Computed values

Within PET-MAD-S 1.6 (machine-learned potential), rhombohedral InAlSb2 (11-20) (space group R3m) (4.5 Å film) is found to have a surface energy per unit area of 0.46 J/m².

trigonal CdSnSb2 (11-20) (space group P3m1) (6.9 Å film) was studied in PET-OMat-S (machine-learned potential), where its surface energy per unit area equals 0.29 J/m².